gas-phase reaction AlMe2Cl + NH3 → AlMe2(NH2) + HCl | r2SCAN-D4//PBE0-D3(BJ) (remark: not checked against measurements) | enthalpy change of the reaction at 298 K 73.4 kJ mol⁻¹
gas-phase reaction SnH3(NiPr2) → SnH3(NHiPr) + propene | ωB97M(2)//PBE0-D3(BJ) (remark: not checked against measurements) | enthalpy change of the reaction at 298 K 64.6 kJ mol⁻¹
gas-phase reaction AlH2(NEtMe) → AlH2(NHMe) + C2H4 | ωB97M(2)//PBE0-D3(BJ) (remark: not checked against measurements) | enthalpy change of the reaction at 298 K 78.0 kJ mol⁻¹
gas-phase reaction TiI4 → TiI3 + I | r2SCAN-D4//PBE0-D3(BJ) (remark: not checked against measurements) | molar reaction enthalpy at 298 K 257.4 kJ mol⁻¹
gas-phase abstraction Ir(MeCp)(chd) + OH → Ir(cyclo[CH2CHCHCHCHCH])(MeCp) + H2O, chd: 1,3-cyclohexadiene | PBE0-D3(BJ)//ωB97X-D3(BJ) (remark: the same calculation in ωB97M-V missed its lab check on transition metals' reaction enthalpies) | ΔH of reaction at 298 K -117.1 kJ mol⁻¹
gas-phase proton-transfer reaction SiH$_2$Cl$_2$ + CH$_3$OH → SiH$_2$ClOCH$_3$ + HCl | CCSD(T)//ωB97X-D3(BJ) | ΔH of reaction at 298 K -18.5 kJ mol⁻¹
the gas-phase reaction cyclo[CH(CH2CH3)CH2CH2CH2CH2] → cyclo[CH2CH2CH2CH2CH] + C2H5 | r2SCAN+rVV10//PBE0-D3(BJ) | molar reaction enthalpy at 298 K 311.6 kJ mol⁻¹
the gas-phase abstraction PtCl2(CO)2 + SiCl3 → PtCl(CO)2 + SiCl4 | PBE0-D3(BJ)//ωB97X-D3(BJ) (remark: the same calculation in ωB97M-V missed its lab check on transition metals' reaction enthalpies; strong spin-orbit coupling is left out) | ΔH of reaction at 298 K -126.1 kJ mol⁻¹
formation of WH(OH)(CO)$_5$ from W(CO)$_5$ and H$_2$O by gas-phase oxidative addition | PBE0-D3(BJ)//ωB97X-D3(BJ) (remark: the same calculation in ωB97M-V missed its lab check on transition metals' reaction enthalpies) | ΔH of reaction at 298 K -3.2 kJ mol⁻¹
the gas-phase reaction SiH2Cl2 → SiCl2 + H2 | optB88-vdW//PBE0-D3(BJ) (remark: not checked against measurements) | molar reaction enthalpy at 298 K 122.7 kJ mol⁻¹
gas-phase reaction GeH3Et → GeH2 + C2H6 | CCSD(T)//PBE0-D3(BJ) (remark: not checked against measurements) | enthalpy change of the reaction at 298 K 131.9 kJ mol⁻¹
gas-phase reaction SiCl3OCH(CH2N(CH3)2)(CH3) → SiCl3OCH(CH2NCH3)(CH3) + CH3 | PBE0-D3(BJ) (remark: not checked against measurements) | molar reaction enthalpy at 298 K 301.7 kJ mol⁻¹ | molar reaction entropy at 298 K, 1 bar 169 J/(mol K)
formation of MoH$_2$Br$_4$ from MoBr$_4$ and H$_2$ by gas-phase oxidative addition | r2SCAN-D4//ωB97X-D3(BJ) (remark: the same calculation in ωB97M-V missed its lab check on transition metals' reaction enthalpies) | ΔH of reaction at 298 K 124.4 kJ mol⁻¹
gas-phase reaction AlH2(NEt2) → AlH3 + EtN=CHMe | CCSD(T)//PBE0-D3(BJ) (remark: not checked against measurements) | enthalpy change of the reaction at 298 K 167.5 kJ mol⁻¹
the gas-phase reaction SiI3CH3 → SiI2CH3 + I | PBE0-D3(BJ) | molar reaction enthalpy at 298 K 287.3 kJ mol⁻¹ | molar reaction entropy at 298 K, 1 bar 150 J/(mol K)
the gas-phase reaction CrO2Et2 → CrO2HEt + C2H4 | ωB97M(2)//PBE0-D3(BJ) (remark: not checked against measurements) | enthalpy change of the reaction at 298 K 113.4 kJ mol⁻¹
gas-phase reaction RuI3 + SiH4 → RuHI2 + SiH3I | CCSD(T)//PBE0-D3(BJ) (remark: not checked against measurements; the program warned about an electronic state) | enthalpy change of the reaction at 298 K -13.0 kJ mol⁻¹
gas-phase reaction PH3 + NH3 → PH2(NH2) + H2 | r2SCAN-D4//PBE0-D3(BJ) (remark: not checked against measurements) | enthalpy change of the reaction at 298 K 39.7 kJ mol⁻¹
the gas-phase reaction HfCp(NMe2)3 + H2O → Hf(NMe2)3(OH) + CpH | r2SCAN-D4//PBE0-D3(BJ) (remark: not checked against measurements) | enthalpy change of the reaction at 298 K 11.9 kJ mol⁻¹
gas-phase reaction SiH3N(C(CH3)(NCH3))(CH3) → CH3NC(CH3)NCH2 + SiH4 | optB88-vdW//PBE0-D3(BJ) (remark: not checked against measurements) | molar reaction enthalpy at 298 K 159.7 kJ mol⁻¹
gas-phase reaction GaH2(OEt) → GaH + EtOH | ωB97M-V//PBE0-D3(BJ) (remark: not checked against measurements) | enthalpy change of the reaction at 298 K 121.7 kJ mol⁻¹ | Gibbs free energy change of the reaction at 298 K and 1 bar 82 kJ mol⁻¹ | Gibbs free energy change of the reaction at 500 K and 1 bar 54 kJ mol⁻¹ | Gibbs free energy change of the reaction at 700 K and 1 bar 27 kJ mol⁻¹
gas-phase reaction Al(iPr-amd)Cl2 → AlHCl2 + CH3CH(CH3)NC(CH3)NC(CH3)CH3, iPr-amd: N,N'-diisopropylacetamidinate | ωB97M-V//PBE0-D3(BJ) in PySCF (remark: not checked against measurements) | molar reaction enthalpy at 298 K 313.5 kJ mol⁻¹
the gas-phase abstraction MoF5 + SiH3 → MoF4 + SiH3F | CCSD(T)//ωB97X-D3(BJ) (remark: the same calculation in ωB97M-V missed its lab check on transition metals' reaction enthalpies) | ΔH of reaction at 298 K -241.3 kJ mol⁻¹
bimolecular gas-phase abstraction step SiH$_3$ + YCl$_3$ → SiH$_3$Cl + YCl$_2$ | PW6B95-D3(BJ)//ωB97X-D3(BJ) (remark: the same calculation in ωB97M-V missed its lab check on transition metals' reaction enthalpies) | ΔH of reaction at 298 K 54.2 kJ mol⁻¹